Computed values

DFT-r2SCAN run on tetragonal RhPt₉Ga₂ (space group P4/mmm) finished: electronic DOS at the Fermi energy = 0.98 per eV per atom
DFT-r2SCAN run on tetragonal LaCoIrGe₂ (space group I-4m2) finished: electronic DOS at the Fermi energy = 0.54 per eV per atom
DFT-r2SCAN run on Nb2Ni3Zn (space group Fmmm) finished: electronic DOS at the Fermi energy = 0.66 per eV per atom
DFT-r2SCAN run on tetragonal Ba₂AgIn₄Ga₃ (space group P-4m2) finished: electronic DOS at the Fermi energy = 0.30 per eV per atom
DFT-r2SCAN run on monoclinic Ba₃Sr₄Ag₂ (space group C2/m) finished: electronic DOS at the Fermi energy = 0.69 per eV per atom
DFT-r2SCAN run on tetragonal LaCuPO (space group P4/nmm) finished: electronic DOS at the Fermi energy = 0.36 per eV per atom
DFT-r2SCAN run on tetragonal Mg₈RhIn₅ (space group I-4) finished: electronic DOS at the Fermi energy = 0.34 per eV per atom
DFT-r2SCAN run on monoclinic Au₃AlBi₂ (space group Pm) finished: electronic DOS at the Fermi energy = 0.35 per eV per atom
DFT-r2SCAN run on cubic V₃Co₂₀B₆ (space group Fm-3m) finished: electronic DOS at the Fermi energy = 0.79 per eV per atom
DFT-r2SCAN run on Y2C3 (space group I-43d) finished: electronic DOS at the Fermi energy = 0.24 per eV per atom
DFT-r2SCAN run on tetragonal SrAu₅Si₂Bi (space group P4/mmm) finished: electronic DOS at the Fermi energy = 0.36 per eV per atom
DFT-r2SCAN run on SrTi2Pt2 (space group I4/mmm) finished: electronic DOS at the Fermi energy = 0.63 per eV per atom
DFT-r2SCAN run on hexagonal Sc₃Mg₂Ni₃ (space group P6₃/mcm) finished: electronic DOS at the Fermi energy = 0.80 per eV per atom
DFT-r2SCAN run on tetragonal Ta₅Mo₄Pt (space group P4/mmm) finished: electronic DOS at the Fermi energy = 0.55 per eV per atom
DFT-r2SCAN run on tetragonal La₂Ni₄GaGe₃ (space group P-4m2) finished: electronic DOS at the Fermi energy = 0.70 per eV per atom
DFT-r2SCAN run on rhombohedral Hf₃MoAl₈ (space group R3m) finished: electronic DOS at the Fermi energy = 0.38 per eV per atom
DFT-r2SCAN run on hexagonal ScZr₂B₆ (space group P6/mmm) finished: electronic DOS at the Fermi energy = 0.17 per eV per atom
DFT-r2SCAN run on tetragonal Na₂CaLuF₈ (space group I-4m2) finished: electronic DOS at the Fermi energy = 0.54 per eV per atom
DFT-r2SCAN run on Ca5Ag4Ge (space group P4/mmm) finished: electronic DOS at the Fermi energy = 0.62 per eV per atom
DFT-r2SCAN run on Sc3Ni2Ga9 (space group Immm) finished: electronic DOS at the Fermi energy = 0.34 per eV per atom
DFT-r2SCAN run on hexagonal Gd₃Co₁₁B₄ (space group P6/mmm) finished: electronic DOS at the Fermi energy = 0.60 per eV per atom
DFT-r2SCAN run on orthorhombic LaCo₂GaC (space group Cmcm) finished: electronic DOS at the Fermi energy = 0.61 per eV per atom
DFT-r2SCAN run on monoclinic La₃Pt₄Si₂ (space group C2/m) finished: electronic DOS at the Fermi energy = 0.53 per eV per atom
DFT-r2SCAN run on L21 NdAg₂In finished: electronic DOS at the Fermi energy = 0.32 per eV per atom
r2SCAN+rVV10 run on AgHf4Te8 (space group F-43m) finished: electronic DOS at the Fermi energy = 0.35 per eV per atom
DFT-r2SCAN run on trigonal Y₃ScC₂Te₂ (space group P3m1) finished: electronic DOS at the Fermi energy = 0.12 per eV per atom
DFT-r2SCAN run on monoclinic PdAu₆Zn₂ (space group C2/m) finished: electronic DOS at the Fermi energy = 0.30 per eV per atom
DFT-r2SCAN run on cubic YScIrPd (space group F-43m) finished: electronic DOS at the Fermi energy = 0.46 per eV per atom
DFT-r2SCAN run on La3Pd4Sn6 (space group Pnma) finished: electronic DOS at the Fermi energy = 0.41 per eV per atom
DFT-r2SCAN run on LaCu2Ag2 (space group I4/mmm) finished: electronic DOS at the Fermi energy = 0.44 per eV per atom
DFT-r2SCAN run on tetragonal La₅CS₄ (space group I4/m) finished: electronic DOS at the Fermi energy = 0.42 per eV per atom
DFT-r2SCAN run on hexagonal Sc₆IrAs₂ (space group P-62m) finished: electronic DOS at the Fermi energy = 0.50 per eV per atom